First-principles data

Formula; Symmetry; Case; Functional; Remark; Result
(Ca, W) co-doped monoclinic HfO2 (P21/c) with 6.25% Ca and 6.25% W on the cation sites; -; zero pressure, one Hf28Ca2W2O64 SQS; LDA; not checked against measurements; "smallest pseudocubic lattice constant 5.055 Å; intermediate edge length of the pseudocubic cell 5.149 Å; largest pseudocubic lattice parameter 5.208 Å"
clean, dimerized Si0.5Ge0.5(100) with p(2x2) dimer buckling; -; "surface Si atom (bonded to 3 Ge, and to C of the adsorbate; 0.4 Å below the adsorbate-free surface's top heavy atom) beside reacted GaEt3 (split into C4H10Ga (on Ge) and C2H5 (on Si)), at a coverage of 0.82/nm²"; r²SCAN ΔSCF on r²SCAN+rVV10 geometries; "its lab check passed, but had no case like this; one random arrangement of the alloy; other products may be lower"; "Si 2p3/2 core ionization energy (relative to the vacuum level of the surface with no adsorbate, calibrated using one experimental peak) 104.24 eV; Si 2p3/2 core-level shift with respect to the substrate line 0.03 eV; initial-state contribution to the substrate-referenced silicon 2p3/2 binding-energy shift -0.12 eV; final-state (screening) contribution to the Si 2p3/2 binding energy shift from the substrate line 0.15 eV"
α-cristobalite SiO2(101) surface with 4.9 single silanol groups per nm²; -; gain peak (mostly the antisymmetric deformation of CH3 bonded to N) in the infrared difference spectrum (after less before, reacting groups only, field normal to the surface, 20 cm-1 line width) of the step O-SiMe3* + SiH(NMe2)3 → O-SiH(NMe2)2* + SiMe3(NMe2) (earlier: SiMe3(NMe2) binds at O-H and loses NMe2 as HNMe2), A_cell = 1.6 nm²; r²SCAN+rVV10; "such values missed their lab check in r2SCAN+rVV10; the product may have lower forms"; ω_harm 1506 cm-1
the gas-phase oxidative addition CoCl2 + HI → CoHCl2I; -; -; PW6B95-D3(BJ)//ωB97X-D3(BJ); "the same calculation in ωB97M-V missed its lab check on transition metals' reaction enthalpies; spin-contaminated; a species has a lower, rearranged form"; enthalpy change from reactants to products at 298 K 134.7 kJ mol⁻¹
bare (0001)-oriented Ru; -; "band of the antisymmetric deformation of CH3 bonded to N (the lower in wavenumber of 2 such; 2 modes per cell) at the reacting site before the step NMe2* → NMe* + CH3* (earlier: NMe2 is adsorbed alone), A_cell = 1.0 nm²"; rev-vdW-DF2; such values missed their lab check in r2SCAN+rVV10; intensity-weighted mean harmonic frequency 1325 cm-1
a-In-Zn-O (cation ratio In:Zn = 2:1); -; O atom (bonded to 3 In at 2.07 to 2.11 Å), quenched sample no. 4, free of defects; r²SCAN with semicore states; "such values missed their lab check; a learned potential made the glass"; C_Q(¹⁷O) 5.18 MHz
the reactant complex of the gas-phase protolysis GaClF2 + HCl → GaCl2F + HF; -; singlet; ωB97X-D3(BJ); -; "entropy difference ΔS vs. free reactants (298 K, 1 bar) -114.8 J/(mol K); sum of Hirshfeld atomic charges Σq over the fragment from reactant 1 -0.25 e"
a-In-Ga-O (cation ratio In:Ga = 2:1); -; "In atom (bonded to 6 O; 3.30 Å from the defect) at an O vacancy (charge +2; the missing O was bonded to 3 Ga; nearest metals Ga at 2.2 Å, Ga at 2.5 Å, Ga at 2.6 Å, Ga at 2.8 Å and Ga at 3.1 Å)"; r²SCAN; "such values missed their lab check, which had only other elements; a learned potential made the glass; the structure isn't a minimum in HSE06; the sign means little, as η is near 1"; "¹¹⁵In quadrupole coupling C_Q (eQV_zz/h) 155 MHz; quadrupolar asymmetry 1"
HfZrO4; Pc, monoclinic; complex of hydrogen at an interstitial site and hydrogen at an interstitial site, polar orthorhombic phase, Hf and Zr in alternate (001) planes, charge -2, C1 symmetry, atom: the defect's H with the longer distance to its nearest Zr, with 2 Zr, 1 Hf, 1 H and 4 O as neighbours; r²SCAN; -; "largest eigenvalue of the on-site force-constant matrix (all other atoms held fixed) 9.09 eV/Å²; on-site force constant along the intermediate principal axis (all other atoms fixed) 6.70 eV/Å²; minimum principal value of the onsite force-constant tensor Φ_ii (all other atoms clamped) 3.61 eV/Å²; harmonic ZPE(H) − ZPE(D) 70 meV"
hydroxyl-covered m-HfO2(-111) with terminal OH at 2.3/nm², bridging OH at 2.3/nm² and H2O at 2.3/nm²; -; "N atom (in C6H18N3Zr; bonded to 2 C and Zr, and to Hf of the surface) of the adsorbed product of the step O-H* + Zr(NMe2)4 → O-Zr(NMe2)3* + HNMe2, at a coverage of 0.76/nm²"; HSE06 ΔSCF on r²SCAN+rVV10 geometries; "not checked against measurements; the product may have lower forms"; change in N 1s binding energy from that of N bonded to 2 C and Zr in tetrakis(dimethylamino)zirconium vapour 0.30 eV
α-Al2O3; -; complex of a hafnium-on-aluminum substitution and hydrogen at an interstitial site, charge +1, spin 1/2, about C1 symmetry, nucleus: Al with 6 O at 1.89 to 1.93 Å and 1 H at 1.93 Å, 1.93 Å from the atom with the most spin; PBEsol on HSE06 geometries; this charge is never the stable one; "²⁷Al nuclear quadrupole coupling constant (NQCC) 0.64 MHz; Voronoi spin population of the atom -0.001 electrons"
amorphous multicomponent oxide with In, Ga and Zn cations in a mole ratio of 2:3:1; -; Ga atom (bonded to 5 O at 1.85 to 2.05 Å), quenched sample no. 3, free of defects; LAK on r²SCAN geometries; "such values missed their lab check; a learned potential made the glass"; gallium-71 quadrupolar coupling C_Q 7.3 MHz
bixbyite Y2O3; -; nickel-on-yttrium substitution, charge -2, spin 1/2, on the Y site with 6 O at a mean 2.28 Å, about C1 symmetry, nucleus: O with 1 Ni at 2.06 Å and 3 Y at 2.22 to 2.29 Å, 2.06 Å from the atom with the most spin; HSE06; -; p-orbital spin population in the atom's PAW sphere 0.014 electrons
clean (110) surface of GaP; -; reaction Te (adatom) + P (top layer) → Te (top layer) + P (adatom) (incorporation of an adatom), lateral cell size 1.25 nm²; r²SCAN+rVV10; its k-points omit Γ, so the gap may be too wide; "calculated gap of the thin slab with its surface states (with Te as an adatom) 1.76 eV; calculated gap of the thin slab with its surface states (with Te in the top layer, and the P atom that it displaced as an adatom nearby) 1.61 eV"
uncovered W(110) substrate; -; one impact of a neutral 25 eV Ne atom, normal incidence, impact parameters 0.87 Å to top-layer W and 0.84 Å to W at depth 2.1 Å, slab at 0 K, depth measured from the topmost host atom, positive inward; r²SCAN molecular dynamics; one trajectory, not a mean; "increase in potential energy at t = 0.8 fs -0.02 eV; increase in potential energy at t = 5 fs 0.02 eV; increase in potential energy at t = 9.3 fs 0.33 eV; increase in potential energy at t = 13.5 fs 2.06 eV; increase in potential energy at t = 18.3 fs 13.62 eV; increase in potential energy at t = 20.5 fs 17.43 eV"
the reaction CH2N* → HCN* + H* on Ru/Si-terminated CsCl-type RuSi(110) precovered with 14.4 Si per nm²; -; 0.97 nm² cell; harmonic transition-state theory on RPBE//rev-vdW-DF2; the surface itself rearranges; base-10 logarithm of the per-site reverse rate constant in s⁻¹ at 300 °C and unit coverages 3.6